DFT results

Q: What does PBE0-D3(BJ)//ωB97X-D3(BJ) give for the gas-phase dissociative ionization e⁻ + AlMe(iPr) → Al(iPr) + CH3⁺ + 2 e⁻ (remark: not checked against measurements)?
A: The thermodynamic threshold (T = 0 K) is 11.99 eV.